Simulation summary

Compound & Symmetry & System & Functional & Result & measured \\
\hline
celestine (SrSO4) & Pnma & - & hybrid DFT (HSE06) & energy of formation -2.31 eV per atom & formation enthalpy = -1453.2 kJ/mol (celestite, 298 K) \\
Hf2PTe & P63/mmc & - & DFT (r2SCAN) & phonon-limited resistivity at 300 K along the best direction in r2SCAN 23.76 μΩ cm; ratio of the highest to the lowest resistivity by direction in r2SCAN 2.2; phonon-limited resistivity at 77 K by Ziman's formula in r2SCAN 5.64 μΩ cm; rise of the phonon-limited resistivity with temperature at 300 K in r2SCAN 0.35 % per K; Drude lifetime of the electrons at 300 K in r2SCAN 9.6 fs; plasma energy in r2SCAN 4.20 eV & - \\
Ba2ZnGeSi2 & Imm2 & - & PET-OMAD, harmonic (on a structure that the potential relaxed and DFT didn't) & lowest optical phonon at Γ (negative if imaginary) by a learned potential 28 cm⁻¹; highest phonon at Γ without the LO shift by a learned potential 371 cm⁻¹; lowest phonon among the waves that double the cell (negative if imaginary) by a learned potential 12 cm⁻¹; most imaginary phonon (negative, or 0 if there is none) by a learned potential 0 cm⁻¹; top of the phonon spectrum by a learned potential 371 cm⁻¹; mean phonon frequency by a learned potential 145 cm⁻¹ & - \\
Cs2Na2BeP2 & R-3m & gap: HSE06, wavelength: 589, thickness: 500 & r2SCAN with independent particles and HSE06's gap, where absorption reaches 1 per μm & photon energy at which absorption reaches 1 per μm 2.16 eV & - \\
Rb2K2MgP2 & R-3m & element: K & r2SCAN+rVV10, harmonic & root-mean-square displacement of K along one axis at 298 K by r2SCAN with dispersion forces 0.203 Å & - \\
SnTa2O6 & P-31m & - & DFT (r2SCAN) & mean electron mass 1.02 electron masses & - \\
Tl2CaO2 & R-3m & - & DD-r2SCANH with spin-orbit coupling & excess of the least direct gap over the band gap by DD-r2SCANH 0.00 eV & - \\
Ga3Sb2HTe & Cmc21 & - & HSE06 with spin-orbit coupling & band gap with spin-orbit coupling in HSE06 1.29 eV; spin splitting at the valence edge in HSE06 15 meV; Rashba coefficient of the valence edge in HSE06 0.86 eV Å; share of the valence edge's spins on one axis in HSE06 100 %; overall share of the valence edge's spins on one axis in HSE06 100 %; spin splitting at the conduction edge in HSE06 31 meV & - \\